1. Co(CH$_{3}$CH(CH$_{3}$)NC(CH$_{3}$)NC(CH$_{3}$)CH$_{3}$)* on Co/Si-terminated CoSi(100): rev-vdW-DF2 longest C-N bond length within the adsorbate 1.50 Å
2. Al(N(CH$_{3}$)$_{2}$)(CH$_{3}$)$_{2}$ adsorbed on the aluminum-terminated (110) surface of γ-phase TiAl: rev-vdW-DF2 (remark: some starts fell apart, so it may be short-lived) longest C-N bond length within the adsorbate 1.48 Å
3. Ni(tmeda)(C2H4)Cl adsorbed on Ni(111), tmeda: tetramethylethylenediamine: rev-vdW-DF2 (remark: some starts fell apart, so it may be short-lived) longest C-N bond length within the adsorbate 1.49 Å, Ni-Cl bond length within the adsorbate 2.40 Å
4. Co(CH3NC(CH2)NCH3)(Me-amd) adsorbed on Si-terminated CoSi2(111), Me-amd: N,N'-dimethylacetamidinate: rev-vdW-DF2 longest C-N bond length within the adsorbate 1.49 Å